Calculations on the surface step Al(C₂H₅)₃(ads) → Al(C₂H₅)₂(ads) + C₂H₅(ads) on Al/Sc-terminated Al₃Sc(111) with a preadsorbed N(CH₃)₂ coverage of 3.4 nm⁻² (in-plane cell area 1.16 nm²) with RPBE//rev-vdW-DF2 (remark: the layer rearranges into a higher form than its reference, and a lower one may exist; it binds differently on the clean surface) yield a change in apparent activation energy relative to the clean surface, both measured from the gas phase of 2.55 eV.

With DFT (r2SCAN), we obtain for Os in solid solution in RhAl [Pm3̄m] (chemical potentials bounded by the elemental phases or spontaneous vacancy formation, competing compounds not considered) (remark: this method missed its lab check) an equilibrium activation energy for diffusion by the Rh vacancy mechanism, relative to its most stable site (Rh-rich limit) of 6.65 eV and an equilibrium Ea for Rh-vacancy-assisted diffusion from the ground-state site, Al-rich of 4.86 eV.

Calculations on thermal ALD of Ru on Ru(10-15) from Ru(Me-amd)2(CO)2, then O3, then H2 (doses: 10 Pa for 2 s then 100 Pa for 10 s then 100 Pa for 10 s, with 5 s purges, Me-amd: N,N'-dimethylacetamidinate) with a mean-field microkinetic model on optB88-vdW//rev-vdW-DF2 (worse than guessing on published processes) (remark: this model missed its lab check; every site acts as a step edge in the model; the precursor already loosens a ligand as it lands; the model has no sink for the precursor's carbon, so any that stays limits growth; unlimited, CVD-like growth from an endless supply of gas, with solid C favoured) yield a net growth per cycle (GPC) of Ru at 100 °C of 39 atoms/nm² and a net growth per cycle (GPC) of Ru at 200 °C of 55 atoms/nm².

Calculations on niobium-doped rutile GeO₂ (P42/mnm), 6.25% Ge-site substitution, 2.2×10²¹ cm⁻³ (neutral dopants in a periodic supercell, undoped r2SCAN lattice parameters, without SOC) with TASK on r2SCAN geometries (remark: not checked against measurements) yield a band centre of the minority-spin Nb d states in the conduction band above the VBM of 5.20 eV, a minority-spin Nb d resonant band minimum in the conduction band relative to the VBM of 4.83 eV, a top of the minority-spin Nb d level in the conduction band above the valence band edge of 5.63 eV, an occupancy f of the Nb-d level in the CB (minority spin) of 0.0 % and a Nb weight of the minority-spin Nb d level in the CB of 70 %.

With transition-state theory on RPBE//r2SCAN+rVV10, we obtain for the reaction SiH4(g) → SiH3* + H* (dissociative adsorption; SiH3 goes to the Sb atom and H to the In atom) at two bonded surface atoms (bare In and bare Sb) on InSb(110) clean surface (A = 1.80 nm² per surface cell) (remark: r2SCAN+rVV10 missed its lab check on barriers) a log10 r (r in s⁻¹ per free site), from the gas phase at 1 Torr and 300 °C of -10.9, a log10 r (r in s⁻¹ per free site), from the gas phase at 1 Torr and 400 °C of -8.8 and a log10 r (r in s⁻¹ per free site), from the gas phase at 1 Torr and 500 °C of -7.3.

With rev-vdW-DF2//r2SCAN+rVV10, we obtain for the reaction 1/2 F2(g) → F(surface) on initially bare Ir(100), after adsorbing 10.2 F per nm² (1.18 nm² cell) (remark: r2SCAN+rVV10 missed its lab check) an integral reaction energy at this coverage, averaged from zero coverage of -2.56 eV and an incremental reaction energy, averaged from 6.8 per nm² up to this coverage of -2.30 eV.

With hybrid DFT (HSE06), we obtain for the Y–Li complex (Y_Hf–Liᵢ) in baddeleyite-type HfO₂ (charge +1, spin 1/2, about C1 symmetry, nucleus: O with 2 Hf at 2.10 to 2.23 Å and 1 Y at 2.28 Å, with the most spin) (remark: a lower, rearranged state exists) a p-orbital spin population in the atom's PAW sphere of 0.640 electrons.

With transition-state theory with Eckart tunneling on PW6B95-D3(BJ)//ωB97X-D3(BJ), we obtain for RhCl₃ + HF → RhHCl₃F (gas phase, oxidative addition) (remark: the same calculation in ωB97M-V missed its lab check on rates; a ground state's spin is unsure; part of the path wasn't followed, so the barrier may be higher; needs a change of spin, so may be far slower; may be far slower at low pressure; a path in another spin may be far faster) a log10 k (k in cm³ molecule⁻¹ s⁻¹, 100 °C, triplet path, high-pressure limit) of -35.2, a log10 k (k in cm³ molecule⁻¹ s⁻¹, 200 °C, triplet path, high-pressure limit) of -30.3, a log10 k (k in cm³ molecule⁻¹ s⁻¹, 300 °C, triplet path, high-pressure limit) of -27.1 and a log10 k (k in cm³ molecule⁻¹ s⁻¹, 400 °C, triplet path, high-pressure limit) of -24.8.

Calculations on a surface Zr atom (bonded to 6 O, and to O and C of the adsorbate; 0.9 Å below the adsorbate-free surface's top heavy atom) beside intact adsorbed CO2 on clean (1̄11) face of ZrO₂ in the monoclinic phase (surface coverage 0.75 nm⁻²) with r2SCAN ΔSCF on r2SCAN+rVV10 geometries (remark: its lab check passed, but had no case like this; its calibration, in a metal, may not carry over; less sure for a transition metal in a compound) yield a Zr 3d5/2 binding energy (referenced to the vacuum level of the adsorbate-free surface, calibrated to one measured line) of 186.97 eV.

With DFT (r2SCAN), we obtain for Pca2₁ ZrO₂ with Ge on 3.12% and Sn on 3.12% of the cation sites (stress-free, Zr₃₀GeSnO₆₄ SQS supercell, one configuration) (remark: not checked against measurements) a K_VRH of 180 GPa and a polycrystalline shear modulus in the Hill approximation of 95 GPa.

With binary-encounter-Bethe (BEB) theory on G0W0 levels//ωB97X-D3(BJ), we obtain for gaseous Al(CF3)Cl2 (name: dichloro(trifluoromethyl)aluminium) (remark: not checked against measurements) a 200 eV total electron ionisation (EI) cross-section of 11.2 Å², a 500 eV total electron ionisation (EI) cross-section of 6.86 Å² and a 1000 eV total electron ionisation (EI) cross-section of 4.24 Å².

With DD-PBE0, we obtain for O at an interstitial site in amorphous In-Zn oxide (In:Zn = 1:5 at. ratio) (site that relaxes to a peroxide ion in charge state 0, with one O bonded to two In at 2.16 and 2.21 Å and the second O to two Zn at 1.97 and 2.00 Å, EF = E_CBM, μ referenced to ½O₂) (remark: a learned potential made the glass; not checked against measurements, and a related check on crystals missed; a single hole may be bound too weakly; one site in one model; includes a lasting rearrangement of the glass; a lower form of another sort isn't counted) a formation energy at charge -1 of -0.27 eV.

Calculations on Si₂Cl₆* → 2 SiCl₃* on Si-terminated TaSi₂(101̄2) with 6.5 CH₃/nm² preadsorbed (in-plane cell area 1.53 nm²) with rev-vdW-DF2 (remark: this method missed its lab check on clean surfaces' barriers; the surface itself rearranges; the barrier may be too low, as DFT didn't follow the whole path) yield an activation energy from the adsorbed reactant of 2.01 eV and a transition-state energy relative to the gas-phase reactant of 1.53 eV.

With DFT (r2SCAN), we obtain for a Zn atom (neighbours O at 1.96, 1.97 and 2.15 Å; H at 1.65 Å; nearest metal Zn at 2.80 Å; 1.65 Å from the defect) at an O vacancy holding one H (charge -1; as H on metal; the missing O was bonded to 4 Zn; nearest metals Zn at 1.6 Å, Zn at 1.8 Å, Zn at 2.1 Å, Zn at 2.3 Å and Zn at 3.1 Å) in amorphous Ga-Zn oxide (Ga:Zn = 1:5) (remark: not checked against measurements; a learned potential made the glass; it may ionize in a larger cell; metals trap two of the electrons, and in HSE06 such forms are almost never as stable as charge +1; without the cell's charged background, about 0.2 eV higher per unit of positive charge; with the core hole its sign may differ) a Zn 1s binding energy shift without final-state effects, relative to the Zn average in the defect-free film of 0.64 eV and an initial-state ΔBE(Zn 1s) vs. the same atom without the defect of 0.50 eV.

Calculations on a C atom (in C4H12NSi; bonded to 3 H and Si; one of 2 alike) of reacted SiMe2(NMe2)2 (split into C4H12NSi (on Ga and O) and C2H6N (on Ga)) on bare β-Ga₂O₃ (010) surface (surface coverage 0.73 nm⁻²) with PBEsol ΔSCF on r2SCAN+rVV10 geometries (remark: not checked against measurements; the surface is metastable, as it has a lower form; other products may be lower) yield a carbon 1s core-level shift (CLS) vs. the C atom with 3 H and one Si as nearest neighbours in the free SiMe2(NMe2)2 molecule of 0.82 eV.

With r2SCAN-D4/SMD//B3LYP-D4, we obtain for H₃O⁺-assisted hydrolysis of Sc(OH)F(H₂O)–OSc(OH)₂(H₂O) (a cluster mimicking Sc₂O₃) at the Sc–O bond in water (reactants plus 3 explicit H2O, etchant conc. 1 M, hydrolysis route) (remark: this method missed its lab check; the change with temperature is unreliable; the metal has fewer neighbors than in many solids, so may react far more easily than its film; the metal may hold too few waters; ωB97M-V's barriers on metals are below measured ones; forms with a further bridge, which can be much lower, were left out) a common logarithm of the transition-state theory (TST) rate per bond per second in 1 molar etchant at 80 °C of 6.8 and a common logarithm of the transition-state theory (TST) rate per bond per second in 1 molar etchant at 160 °C of 7.8.

With binary-encounter-Bethe (BEB) theory on G0W0 levels//ωB97X-D3(BJ), we obtain for gaseous SnF(NH2) (name: amidofluorotin) (remark: not checked against measurements) a 10 eV total electron ionisation (EI) cross-section of 0.000111 Å², a 12 eV total electron ionisation (EI) cross-section of 0.502 Å², a 15 eV total electron ionisation (EI) cross-section of 1.40 Å², a 20 eV total electron ionisation (EI) cross-section of 3.14 Å², a 30 eV total electron ionisation (EI) cross-section of 5.51 Å² and a 50 eV total electron ionisation (EI) cross-section of 7.45 Å².

With DFT (r2SCAN), we obtain for vacancy-mediated migration of Mo in PtAl₂ [Fm3̄m] (on the Al sublattice, in a pair with one Al vacancy) (remark: this method missed its lab check) a diffusion activation energy at constant vacancy concentration of 1.31 eV.

With DD-r2SCAN, we obtain for a Hf-on-Y substitution (Hf_Y) in cubic Y₂O₃ [Ia3̄] (Y site, CN = 6 (O), d_avg = 2.28 Å, M = 0 μB (q = +1), 1 μB (q = 0), metastable at q = +1) (remark: from an extrapolated curve; such barriers missed their lab check, and real ones can be far lower) a classical electron capture barrier at charge +1 from the configuration coordinate diagram of 0.04 eV and a Marcus barrier for electron capture in charge state +1 of 0.04 eV.

Calculations on Ag diffusion along the Σ7 (321)[-111] symmetric tilt grain boundary in fcc Rh with DFT (r2SCAN) (remark: this method missed its lab check) yield a segregation energy, E_seg, with respect to the most stable bulk site in Rh (negative for attraction) of -0.30 eV.

Calculations on a Ga atom (neighbours O at 1.87, 1.91, 1.92, 1.92 and 2.17 Å; nearest metal Ga at 2.94 Å; 3.84 Å from the defect) at interstitial H (charge +1; as a hydroxyl; nearest metals In at 2.3 Å, In at 2.6 Å, In at 2.7 Å, In at 2.7 Å and Ga at 3.0 Å) in amorphous In-Ga oxide (In:Ga = 2:1) with HSE06 ΔSCF on r2SCAN geometries (remark: not checked against measurements; a learned potential made the glass; without the cell's charged background, about 0.2 eV higher per unit of positive charge) yield a Ga 2p XPS binding energy shift vs. the mean over Ga atoms in the defect-free film of 0.05 eV.

With DFT (r2SCAN), we obtain for an O atom (bonded to 4 In; 2.75 Å from the defect) at interstitial H (charge -1; as H on metal; nearest metals In at 1.8 Å, In at 1.9 Å, In at 2.9 Å, In at 3.2 Å and In at 3.3 Å) in amorphous In-Ga oxide (In:Ga = 3:1) (remark: such values missed their lab check; a learned potential made the glass; usually not the lowest form at this charge) a ¹⁷O NMR quadrupolar coupling parameter C_Q of 1.95 MHz and an EFG tensor asymmetry of 0.78.

Calculations on an O atom (bonded to 2 Ga and 1 Zn; 2.91 Å from the defect) at an O vacancy (charge +2; the missing O was bonded to 2 Ga and 1 Zn; nearest metals Ga at 2.0 Å, Zn at 2.5 Å, Zn at 3.1 Å, Ga at 3.2 Å and Zn at 3.4 Å) in amorphous oxide with a metal composition of In:Ga:Zn = 1:3:6 with DFT (r2SCAN) (remark: such values missed their lab check; a learned potential made the glass; includes a lasting rearrangement of the glass) yield a ¹⁷O NMR quadrupolar coupling parameter C_Q of -3.88 MHz and an EFG tensor asymmetry of 0.58.

With r2SCAN+rVV10, we obtain for the band of the bend of NH bonded to two Si (2 modes per cell) at the reacting site before the step N-H* + Si(nPr)Cl3 → N-Si(nPr)Cl2* + HCl on β-Si₃N₄(0001) with 6.0 NH₂/nm² and 6.0 NH/nm² (in-plane cell area of 1.5 nm²) (remark: not checked against measurements) an out-of-plane IR intensity per cell of 24 km/mol.